{"compound": "Si", "system": "complex formed by Se on a lattice site and the F interstitial, charge +1, C1 symmetry, atom: the defect's F, with 1 Si as neighbours", "method": "r2SCAN", "single-atom spring constant k_max along the stiffest direction with all other atoms clamped [eV/Å²]": 31.1, "middle eigenvalue of the on-site force-constant matrix with all other atoms held fixed [eV/Å²]": 1.17, "on-site IFC (softest axis, other atoms fixed) [eV/Å²]": 0.72}
{"compound": "4H-SiC", "system": "complex formed by antisite Si on the C sublattice and the F interstitial, 4H polytype, charge +1, Cs symmetry, atom: the defect's Si, with 1 F and 3 Si as neighbours", "method": "r2SCAN", "single-atom spring constant k_max along the stiffest direction with all other atoms clamped [eV/Å²]": 34.3, "middle eigenvalue of the on-site force-constant matrix with all other atoms held fixed [eV/Å²]": 31.6, "on-site IFC (softest axis, other atoms fixed) [eV/Å²]": 21.6}
{"compound": "α-quartz SiO2", "system": "complex formed by the H interstitial and the O self-interstitial, charge +1, C1 symmetry, atom: the defect's H, with 1 O as neighbours", "method": "r2SCAN", "single-atom spring constant k_max along the stiffest direction with all other atoms clamped [eV/Å²]": 34.2, "middle eigenvalue of the on-site force-constant matrix with all other atoms held fixed [eV/Å²]": 7.88, "on-site IFC (softest axis, other atoms fixed) [eV/Å²]": 1.73, "harmonic zero-point energy difference (H minus D) [meV]": 91}